First-principles data

Q: What does LDA give for Rb2AuBi (space group Cmcm, No. 63)?
A: The frequency of the lowest Γ-point optical mode (negative values denote imaginary frequencies) is 28.37 cm⁻¹.

Task: estimate the LDA result for LaGe2Al2 (space group I4/mmm, No. 139).
Answer: density of states N(E) averaged over approximately EF ± 0.2 eV 0.432 states/eV per atom